At the r2SCAN+rVV10 level, cubic CrKSeTe (F-43m) shows a largest local moment of 3.18 μB, a μ_0M_s of 0.34 T and an energy change from FM to the most stable non-FM ordering of 23 meV per magnetic atom.
According to HSE06, tetragonal Be2Cu3O5 (P-4m2) has a HSE06 mean altermagnetic band splitting of 0.137 eV.